Simulation summary

AlPt3Si5 [C2/c] | r²SCAN | mean Bader basin volume (Pt) 25.1 Å³ | mean Bader basin volume (Al) 5.5 Å³ | mean Bader basin volume (Si) 12.6 Å³
InAuTi2 [Pmmn] | r²SCAN | states at the Fermi level 0.45 per eV per atom
MgAs2 [P21/c] | r²SCAN+rVV10 | mean electron effective mass 0.27 electron masses
PuBaCl4 [C2/c] | r²SCAN+U | calculated band gap 0.8 eV
SnInCo3S2 [R-3m] | r²SCAN | formation energy -0.3 eV per atom
Pu3KCs2O12 [R-3m] | r²SCAN shifted to the HSE06 gap | refractive index at long wavelengths 2.14 | electronic permittivity 4.60 | refractive index at 589 nm 2.32 | birefringence at long wavelengths 0.185 | birefringence at 589 nm 0.356 | onset of direct absorption at 1 per μm 2.90 eV
half-Heusler IrMnSb [F-43m] | r²SCAN | mean Bader basin volume (Mn) 12.3 Å³ | mean Bader basin volume (Ir) 23.3 Å³ | mean Bader basin volume (Sb) 21.5 Å³
VNpCdO6 [C2/c] | r²SCAN+U | field gradient Vzz (Cd) -10.5 ×10²¹ V/m² | field gradient's asymmetry (Cd) 0.84 | field gradient Vzz (V) -7.15 ×10²¹ V/m² | field gradient's asymmetry (V) 0.32 | quadrupole coupling size (V) 8.99 MHz | highest NQR line (V) 1.91 MHz
CsRuP2O8 [P-3] | r²SCAN | mean electron effective mass 2.50 electron masses
CaRuGa5 [P4/mmm] | r²SCAN | states at the Fermi level 0.42 per eV per atom
ZnMg2AsN [P4/mmm] | r²SCAN | distance to the next valence band 0.10 eV
Ru3Ba2O10 [C2/m] | HSE06 | calculated least direct gap 1.42 eV
Sc4CuC2Bi [P-6m2] | r²SCAN | formation energy -0.6 eV per atom
RhLiP2O7 [P21] | r²SCAN | calculated least direct gap 2.02 eV
UTl2S2F2 [C2/m] | r²SCAN+rVV10 | hole mass (along b) 0.54 m_e | hole mass (at 5° from c) 0.74 m_e | hole mass (at 5° from the normal to the bc plane) 18 m_e
RbFrAt2O6 [Pm] | r²SCAN | calculated band gap 2.4 eV
CaPtAuAl2 [P4/nmm] | r²SCAN | absorption of a small sphere in water (400 to 700 nm) 26 μm²/μm³ | absorption of a small sphere in water (700 to 1350 nm) 3.3 μm²/μm³
Ga2IrGe [Cmcm] | r²SCAN | elastic constant (C11) 137 GPa | elastic constant (C12) 123 GPa | elastic constant (C13) 104 GPa | elastic constant (C22) 314 GPa | elastic constant (C23) 82.6 GPa | elastic constant (C33) 161 GPa
V2ScGdO8 [I-4m2] | r²SCAN with spin–orbit coupling | spin magnetisation 0.53 T
SmZn5 [P6/mmm] | r²SCAN | wavelength (dip in reflectance) 480 nm | reflectance (dip in reflectance) 52 %
Al2BaLi2Ge2 [R-3m] | r²SCAN | unscreened plasma energy of free electrons 2.08 eV | least unscreened plasma energy over polarisations 1.71 eV | lowest plasmon 12.35 eV | interband onset 0.54 eV | sunlight absorbed by an opaque piece 53 % | daylight through a 10 nm film 17 %
NiWB [Pnma] | r²SCAN | bulk modulus 336 GPa
NiTl2O4 [Ima2] | r²SCAN+U shifted to the HSE06 gap | calculated onset above band gap 0.25 eV | onset of direct absorption at 10 per μm 2.57 eV | direct absorption at 589 nm 5.8 per μm | efficiency of an ideal solar cell 0.5 μm thick by direct absorption 21.9 %
ordered CaGe0.5Si0.5 [Amm2] | r²SCAN | shear modulus 40.1 GPa | Young's modulus 96.5 GPa | Poisson ratio 0.20 | density 3.11 g/cm³ | hydrostatic bulk modulus 54.2 GPa | universal anisotropy index 0.11
CsPu2Cl6 [C2/m] | r²SCAN+rVV10 | nearest neighbours (Pu–Cl) 2.78 Å | nearest neighbours (Cs–Cl) 3.42 Å
Ni6Fe5Ge [Immm] | r²SCAN | magnetisation 1.54 T | spin polarisation at Fermi level -42 %
Zn2VWO6 [P21/c] | r²SCAN+U | elastic constant (C44) 68.6 GPa | elastic constant (C55) 78.2 GPa | elastic constant (C66) 106 GPa | elastic constant (C15) 13.3 GPa | elastic constant (C25) 1.4 GPa | elastic constant (C35) -4.2 GPa
RuPd2O6 [P42/mnm] | r²SCAN | states at the Fermi level per eV per atom of its element (Pd 4d) 0.49 | states at the Fermi level per eV per atom of its element (Ru 4d) 0.99 | states at the Fermi level per eV per atom of its element (O 2p) 0.27
stannite CoCu2GeSe4 | r²SCAN | electron mass (in the ab plane) 1.2 m_e | electron mass (along c) 8.8 m_e
C12H20MnN6O8S2 [C2/m] | r²SCAN+rVV10 | nearest neighbours (O–H) 0.98 Å | nearest neighbours (C–H) 1.08 Å | nearest neighbours (C–N) 1.18 Å | nearest neighbours (O–N) 1.29 Å | nearest neighbours (C–S) 1.62 Å | nearest neighbours (Mn–N) 2.15 Å
La3Ni2Ir7 [R-3m] | r²SCAN | formation energy -0.6 eV per atom
Y6Sb5Te [C2/m] | r²SCAN+rVV10 | mean Bader charge (Y) 1.73 e | mean Bader charge (Sb) -1.79 e | mean Bader charge (Te) -1.44 e